Calculated properties

formula & symmetry & case & theory & remark & surface energy σ [J m-2] \\
\hline
Pt$_{2}$MgSi$_{2}$(010) & C2/m, No. 12 & 13.7 Å thick & LDA & doubtful: it includes the strain energy of another functional's geometry & 2.25 \\
Zn$_{2}$YGe$_{2}$(001) & Cmcm, No. 63 & 7.9 Å thick & PBEsol & - & 1.15 \\
GdCuO2 & R-3m & (11-20) surface, 3.6 Å film & r2SCAN & - & 0.86 \\
HfSc$_{2}$Ge$_{2}$(100) & P4/mbm, No. 127 & 7.1 Å thick & r²SCAN+SOC & doubtful: it includes the strain energy of another functional's geometry & 1.94 \\
Ta2Ru3 & I4/mmm & (110) surface, 6.7 Å film & PBEsol & - & 2.64 \\
IrBa(11-20) & R-3m, No. 166 & 8.7 Å thick & r2SCAN & doubtful & 0.70 \\
Zn$_{4}$Ru(110) & I4/m, No. 87 & 8.8 Å thick & rev-vdW-DF2 & doubtful: it includes the strain energy of another functional's geometry & 1.16 \\
Y6Zn5Al & Cmmm & (010) surface, 22.5 Å film & HSE06 & doubtful: it includes the strain energy of another functional's geometry & 1.15 \\
ZnO(11-20) & R3m, No. 160 & 6.4 Å thick & HSE06 & - & 1.01 \\
Ga$_{4}$Ca(100) & I4/mmm, No. 139 & 6.5 Å thick & r2SCAN & - & 0.77 \\
Hf5RhSb2 & I4/mcm & (101) surface, 9.8 Å film & PET-MAD-S 1.6 (machine-learned potential) & - & 1.72 \\
Hg$_{2}$Cd$_{3}$S$_{3}$Se$_{2}$(100) & C2, No. 5 & 4.7 Å thick & LDA & doubtful: it includes the strain energy of another functional's geometry & 0.57 \\
Zn2STe & R3m & (11-20) surface, 8.1 Å film & WC & - & 0.30 \\
Ga$_{3}$Y(111) & Pm-3m, No. 221 & 9.7 Å thick & LDA & doubtful: it includes the strain energy of another functional's geometry & 1.20 \\
Sn$_{3}$CuNi$_{3}$(010) & Cm, No. 8 & 10.1 Å thick & HSE06 & doubtful: it includes the strain energy of another functional's geometry & 1.15 \\
Pt$_{5}$Rh$_{6}$Ta(010) & Cmmm, No. 65 & 5.8 Å thick & r2SCAN & - & 2.20 \\
KBaHgSb & F-43m & (110) surface, 14.4 Å film & PBEsol & - & 0.38 \\
ScV4Ru5 & P4/mmm & (110) surface, 4.2 Å film & HSE06 & doubtful: it includes the strain energy of another functional's geometry & 2.32 \\
CuRu$_{4}$Zr$_{5}$(110) & P4/mmm, No. 123 & 9.1 Å thick & PET-OMAD-S (machine-learned potential) & - & 1.91 \\
Sc3Pt2Sn3 & P-62m & (10-10) surface, 12.8 Å film & r2SCAN & - & 1.41 \\
NiAuIn2 & P-3m1 & (10-10) surface, 7.2 Å film & PBEsol & - & 0.92 \\
Rh$_{5}$Ge$_{3}$(100) & Pbam, No. 55 & 8.1 Å thick & r²SCAN+D3(BJ)-ATM & doubtful: it includes the strain energy of another functional's geometry & 1.88 \\
ZnPt$_{2}$Sc(100) & I-4m2, No. 119 & 7.6 Å thick & LDA & doubtful: it includes the strain energy of another functional's geometry & 2.05 \\
AlGa$_{3}$N$_{2}$P$_{2}$(11-20) & R3m, No. 160 & 5.3 Å thick & HSE06 & doubtful: it includes the strain energy of another functional's geometry & 0.75 \\